DFT results

| Compound | Symmetry | Theory | Result | observed |
|---|---|---|---|---|
| perovskite strontium hafnium sulfide | Pnma | r²SCAN+rVV10 | density 5.23 g/cm3; cohesive energy per atom 5.68 eV per atom | - |
| CaTiCl₆ | R3̄ | rev-vdW-DF2 | density 2.54 g/cm3; energy above the convex hull of competing phases 40 meV atom⁻¹ | - |
| trirutile magnesium tantalate | - | r2SCAN meta-GGA | density 7.81 g/cm3; energy above the convex hull of competing phases 6 meV atom⁻¹; cohesive energy per atom 6.99 eV per atom | - |
| La2Th3N4 | R-3m | r2SCAN meta-GGA | density 9.35 g/cm3; energy above the convex hull of competing phases 35 meV atom⁻¹; cohesive energy per atom 6.47 eV per atom; D(EF) 0.55 per eV per atom | - |
| Ta₃WB₄ | Amm2 | r2SCAN meta-GGA | density 14.55 g/cm3; energy above the convex hull of competing phases 0 meV atom⁻¹; cohesive energy per atom 7.84 eV per atom; D(EF) 0.27 per eV per atom | - |
| calcium antimonide (Ca₃Sb₂) | Pnma | r2SCAN meta-GGA | density 3.71 g/cm3; energy above the convex hull of competing phases 24 meV atom⁻¹; cohesive energy per atom 3.46 eV per atom | - |
| Fe4CoSi5 | R-3m | r2SCAN meta-GGA | density 6.86 g/cm3; energy above the convex hull of competing phases 58 meV atom⁻¹; cohesive energy per atom 4.94 eV per atom; D(EF) 0.34 per eV per atom | - |
| lutetium oxyiodide (LuOI) | P4/nmm | r²SCAN+rVV10 | density 7.81 g/cm3; energy above the convex hull of competing phases -92 meV atom⁻¹; cohesive energy per atom 5.92 eV per atom | - |
| Pr₄Y₅Pt₆ | R3 | r2SCAN meta-GGA | density 9.44 g/cm3; energy above the convex hull of competing phases 28 meV atom⁻¹; D(EF) 1.00 per eV per atom | - |
| LuSF | I4/m | r2SCAN meta-GGA | density 6.28 g/cm3; energy above the convex hull of competing phases 116 meV atom⁻¹; cohesive energy per atom 5.85 eV per atom | LuSF (hexagonal β, P63/mmc): density 6.73 g/cm³ (X-ray density) |
| RbMgGaF₆ | F4̄3m | r2SCAN meta-GGA | density 4.00 g/cm3; energy above the convex hull of competing phases 56 meV atom⁻¹; cohesive energy per atom 4.40 eV per atom | - |
| TiNiAs | F4̄3m | r²SCAN+rVV10 | density 6.82 g/cm3; energy above the convex hull of competing phases 153 meV atom⁻¹; cohesive energy per atom 4.99 eV per atom; D(EF) 0.77 per eV per atom | - |